HSE06 on r²SCAN geometries predicts that an In atom (bonded to 5 O; 3.02 Å from the defect) at interstitial H (charge +1; as a hydroxyl; nearest metals Ga at 2.2 Å, Ga at 2.4 Å, Zn at 2.5 Å, In at 3.0 Å and In at 3.0 Å) in non-crystalline In–Ga–Zn oxide with [In]:[Ga]:[Zn] = 3:2:1 (remark: such values missed their lab check, which had only other elements; a learned potential made the glass) has a nuclear quadrupole interaction constant C_Q(¹¹⁵In) of 250 MHz.
LAK on r²SCAN geometries predicts that an In atom (bonded to 6 O; 3.86 Å from the defect) at an O vacancy (charge 0; the missing O was bonded to 1 In and 3 Zn; nearest metals Zn at 1.9 Å, In at 2.2 Å, Zn at 2.3 Å, Zn at 2.3 Å and In at 3.3 Å) in amorphous ternary oxide containing indium and zinc in a mole ratio of 2 to 1 (remark: such values missed their lab check, which had only other elements; a learned potential made the glass; includes a lasting rearrangement of the glass) has a nuclear quadrupole interaction constant C_Q(¹¹⁵In) of 269 MHz.
HSE06 on r²SCAN geometries gives an In atom (bonded to 5 O at 2.00 to 2.23 Å) in amorphous ternary oxide containing indium and gallium in a mole ratio of 3 to 1 (undefected host, quenched structure no. 6) (remark: such values missed their lab check, which had only other elements; a learned potential made the glass) a nuclear quadrupole interaction constant C_Q(¹¹⁵In) of 254 MHz.
HSE06 on r²SCAN geometries gives an In atom (with a share of the trapped electrons; neighbours O at 2.17, 2.19, 2.24 and 2.30 Å; nearest metal In at 2.86 Å; 5.88 Å from the defect) at interstitial H (charge -1; as a hydroxyl; nearest metals In at 2.6 Å, In at 2.6 Å, In at 2.8 Å, In at 2.9 Å and In at 3.3 Å) in amorphous ternary oxide containing indium and gallium in a mole ratio of 2 to 1 (remark: such values missed their lab check, which had only other elements; a learned potential made the glass; metals trap two of the electrons, and in HSE06 such forms are almost never as stable as charge +1; the sign means little, as η is near 1) a nuclear quadrupole interaction constant C_Q(¹¹⁵In) of -243 MHz and an asymmetry parameter η of the electric field gradient tensor of 0.91.
LAK on r²SCAN geometries gives an In atom (bonded to 5 O and 1 H; to 6 O without the defect; 2.03 Å from the defect) at an O vacancy holding two H (charge 0; as two H on metals; the missing O was bonded to 1 In, 2 Ga and 1 Zn; nearest metals Ga at 2.0 Å, Ga at 2.2 Å, In at 2.3 Å, Zn at 2.8 Å and Ga at 3.4 Å) in non-crystalline In–Ga–Zn oxide with [In]:[Ga]:[Zn] = 2:3:1 (remark: such values missed their lab check, which had only other elements; a learned potential made the glass) a nuclear quadrupole interaction constant C_Q(¹¹⁵In) of 254 MHz.
r2SCAN predicts that an In atom (bonded to 6 O at 2.09 to 2.47 Å) in non-crystalline In–Ga–Zn oxide with [In]:[Ga]:[Zn] = 2:1:3 (undefected host, quenched structure no. 6) (remark: such values missed their lab check, which had only other elements; a learned potential made the glass; the sign means little, as η is near 1) has a nuclear quadrupole interaction constant C_Q(¹¹⁵In) of 125 MHz and an asymmetry parameter η of the electric field gradient tensor of 0.92.
HSE06 on r²SCAN geometries gives an In atom (neighbours O at 2.11, 2.15, 2.23, 2.23, 2.29 and 2.36 Å; nearest metal Ga at 3.15 Å; 3.82 Å from the defect) at an O vacancy (charge +2; the missing O was bonded to 1 In, 1 Ga and 1 Zn; nearest metals Ga at 1.9 Å, Zn at 2.0 Å, In at 2.6 Å, Ga at 3.3 Å and Ga at 3.3 Å) in amorphous In-Ga-Zn oxide (In:Ga:Zn = 2:1:2) (remark: such values missed their lab check, which had only other elements; a learned potential made the glass; includes a lasting rearrangement of the glass) a nuclear quadrupole interaction constant C_Q(¹¹⁵In) of -142 MHz and an asymmetry parameter η of the electric field gradient tensor of 0.65.
r2SCAN gives an In atom (with a share of the trapped electrons; neighbours O at 2.14, 2.14, 2.22 and 2.52 Å; nearest metal Zn at 2.61 Å; 2.33 Å from the defect) at an O vacancy holding one H (charge -1; as H on metal; the missing O was bonded to 3 In; nearest metals In at 2.1 Å, In at 2.2 Å, In at 2.3 Å, Zn at 3.1 Å and Zn at 3.2 Å) in amorphous ternary oxide containing indium and zinc in a mole ratio of 1 to 1 (remark: such values missed their lab check, which had only other elements; a learned potential made the glass; it may ionize in a larger cell; metals trap two of the electrons, and in HSE06 such forms are almost never as stable as charge +1) a nuclear quadrupole interaction constant C_Q(¹¹⁵In) of -304 MHz and an asymmetry parameter η of the electric field gradient tensor of 0.67.
r2SCAN gives an In atom (bonded to 5 O; to 6 O without the defect; 3.75 Å from the defect) at an O vacancy holding two H (charge +2; as one H on metal and a hydroxyl; the missing O was bonded to 2 In and 1 Zn; nearest metals Zn at 1.9 Å, In at 2.3 Å, In at 2.5 Å, Zn at 2.7 Å and In at 3.4 Å) in amorphous ternary oxide containing indium and zinc in a mole ratio of 5 to 1 (remark: such values missed their lab check, which had only other elements; a learned potential made the glass) a nuclear quadrupole interaction constant C_Q(¹¹⁵In) of 189 MHz and an asymmetry parameter η of the electric field gradient tensor of 0.23.
r2SCAN predicts that an In atom (bonded to 4 O; to 5 O without the defect; 2.19 Å from the defect) at an O vacancy with one H 3.8 Å away (charge -1; as H on metal; the missing O was bonded to 3 In; the metals nearest to the vacant site are In at 1.8 Å, In at 1.9 Å, In at 2.2 Å, In at 3.5 Å and In at 3.5 Å) in amorphous In2O3 (a-In2O3) (remark: such values missed their lab check, which had only other elements; a learned potential made the glass; it may ionize in a larger cell; metals trap two of the electrons, and in HSE06 such forms are almost never as stable as charge +1) has a nuclear quadrupole interaction constant C_Q(¹¹⁵In) of -369 MHz and an asymmetry parameter η of the electric field gradient tensor of 0.68.
r2SCAN predicts that an In atom (bonded to 5 O; 3.97 Å from the defect) at interstitial H (charge -1; as a hydroxyl; nearest metals Zn at 2.4 Å, Zn at 2.4 Å, In at 2.6 Å, In at 2.7 Å and Ga at 3.1 Å) in non-crystalline In–Ga–Zn oxide with [In]:[Ga]:[Zn] = 5:1:6 (remark: such values missed their lab check, which had only other elements; a learned potential made the glass; it may ionize in a larger cell; metals trap two of the electrons, and in HSE06 such forms are almost never as stable as charge +1) has a nuclear quadrupole interaction constant C_Q(¹¹⁵In) of 269 MHz and an asymmetry parameter η of the electric field gradient tensor of 0.70.
LAK on r²SCAN geometries gives an In atom (bonded to 6 O; 3.06 Å from the defect) at interstitial H (charge -1; as a hydroxyl; nearest metals In at 2.7 Å, In at 2.8 Å, In at 2.8 Å, In at 3.0 Å and In at 3.0 Å) in non-crystalline In–Ga–Zn oxide with [In]:[Ga]:[Zn] = 10:1:1 (remark: such values missed their lab check, which had only other elements; a learned potential made the glass; metals trap two of the electrons, and in HSE06 such forms are almost never as stable as charge +1; includes a lasting rearrangement of the glass) a nuclear quadrupole interaction constant C_Q(¹¹⁵In) of 184 MHz.
LAK on r²SCAN geometries gives an In atom (bonded to 6 O; 3.11 Å from the defect) at interstitial H (charge -1; as a hydroxyl; nearest metals Ga at 2.5 Å, In at 2.6 Å, In at 2.6 Å, Ga at 2.6 Å and In at 3.1 Å) in non-crystalline In–Ga–Zn oxide with [In]:[Ga]:[Zn] = 3:1:1 (remark: such values missed their lab check, which had only other elements; a learned potential made the glass; metals trap two of the electrons, and in HSE06 such forms are almost never as stable as charge +1) a nuclear quadrupole interaction constant C_Q(¹¹⁵In) of 169 MHz.
HSE06 on r²SCAN geometries predicts that an In atom (neighbours O at 2.05, 2.06, 2.08, 2.22 and 2.23 Å; nearest metal In at 3.29 Å; 2.56 Å from the defect) at interstitial H (charge +1; as a hydroxyl; nearest metals Ga at 2.4 Å, In at 2.6 Å, In at 2.6 Å, In at 2.7 Å and In at 2.9 Å) in amorphous ternary oxide containing indium and gallium in a mole ratio of 1 to 1 (remark: such values missed their lab check, which had only other elements; a learned potential made the glass) has a nuclear quadrupole interaction constant C_Q(¹¹⁵In) of 212 MHz and an asymmetry parameter η of the electric field gradient tensor of 0.55.
r2SCAN gives an In atom (bonded to 5 O at 2.04 to 2.29 Å) in amorphous In-Ga-Zn oxide (In:Ga:Zn = 1:4:1) (defect-free, quenched sample 4) (remark: such values missed their lab check, which had only other elements; a learned potential made the glass) a nuclear quadrupole interaction constant C_Q(¹¹⁵In) of -331 MHz and an asymmetry parameter η of the electric field gradient tensor of 0.53.
HSE06 on r²SCAN geometries gives an In atom (bonded to 6 O and 1 H; to 6 O without the defect; 2.11 Å from the defect) at an O vacancy with one H 2.2 Å away (charge -1; as H on metal; the missing O was bonded to 2 Ga and 1 Zn; the metals nearest to the vacant site are Ga at 1.6 Å, Ga at 1.6 Å, Zn at 2.1 Å, Ga at 3.2 Å and Zn at 3.4 Å) in melt-quenched amorphous InGaZnO4 (quench rate 3 K/ps) (remark: such values missed their lab check, which had only other elements; a learned potential made the glass; metals trap two of the electrons, and in HSE06 such forms are almost never as stable as charge +1) a nuclear quadrupole interaction constant C_Q(¹¹⁵In) of 122 MHz.